At the vdW-DF-cx level, a (001) surface slab of SrCo₄Ge₆ (approximately 8 Å thick, indexed in the unit cell of the ordered structure) shows an electron affinity of 4.38 eV.
According to vdW-DF-C09, a 2D sheet of TiS₂I₂ has an electron affinity of 4.93 eV.